First-principles data

Crystal; Symmetry; Case; Functional; Remark; Result; measured
Cu2O (cuprous oxide); #224; F atom occupying an O lattice site, 25% F-doped; mBJ; -; "calculated widest gap in the density of states around EF 0.717 eV; calculated E_gap (HOMO-LUMO) 0.000 eV"; undoped Cu2O (Pn-3m): band gap 2.2 eV (direct)
Ni2PdAu; #25; -; revPBE; doubtful: the average over energy may be far from the value at the Fermi level itself, and can even change the other way; "near-Fermi-level density of states (DOS, window half-width ≈ 0.4 eV) 1.429 states/eV per atom; spin polarisation near the Fermi level -70.45 %"; -